Compound & Symmetry & System & Method & Remark & Result \\
\hline
trigonal KRhTe$_{2}$ & P$\bar{3}$m1 & cobalt at the rhodium position (Co$_\text{Rh}$), 1 in 9 & optB88-vdW & doubtful: it includes the strain energy of another functional's geometry & substitutional energy 0.9 eV \\
tetragonal Mo$_{5}$Al$_{3}$ & I4/mcm & (001)-oriented surface, 11.1 Å film & r2SCAN & - & vacuum work function 4.4 eV \\
hexagonal BaNi$_{4}$Ga$_{6}$ & P$\bar{6}$m2 & neutral barium on the gallium site (Ba$_\text{Ga}$) (11-fold site), 33-atom cell, from the pure elements & MACE-MPA-0 (machine-learned potential) & - & ΔE$_{f}$ 2.8 eV \\
tetragonal Ti$_{4}$FeNi & P4/mmm & - & HSE06 & - & calculated band-gap energy 0.0 eV \\
Heusler NbNi$_{2}$Sn & - & - & PBEsol & - & formation enthalpy -0.2 eV atom⁻¹ \\
Be3HgTe2S2 & Cmm2 & - & r2SCAN & - & polycrystalline shear wave velocity 2.452 km/s; θ$_{D}$ from the mean sound velocity 294.5 K \\
ScFeSi & P4/nmm & Cu substituting for Fe, 1 in 8 & PBEsol & - & mean density of states in a window of roughly ±0.4 eV centred on E$_{F}$ 0.865 states/eV per atom \\
orthorhombic NaHF$_{2}$ & Pnnm & (001)-oriented surface, 6.9 Å film & HSE06 & - & calculated direct band gap 8.680 eV \\
monoclinic ordered In$_{0.5}$Ga$_{0.5}$N & Pc & oxygen at the nitrogen position (O$_\text{N}$) (site 3 of 4), 1 in 16 & PBEsol & - & substitutional energy -1.8 eV \\
B2 RuAl & Pm-3m & Sb substituting for Ru, 1 in 16 & LDA & - & mean density of states in a window of roughly ±0.4 eV centred on E$_{F}$ 0.590 states/eV per atom \\
HfZrMoZn & P4mm & (110) surface, 4.8 Å film & HSE06 & - & calculated band-gap energy 0.0 eV \\
cubic ZrMnCu$_{4}$ & F$\bar{4}$3m & - & PET-OMat-S (machine-learned potential) & - & G$_{VRH}$ 51.06 GPa; VRH Young's modulus 133.5 GPa; single-crystal elastic constant C11 174.0 GPa; single-crystal elastic constant C12 85.95 GPa; single-crystal elastic constant C44 56.38 GPa; largest normal-mode wavenumber at the simulation cell's Brillouin-zone center 328.9 1/cm \\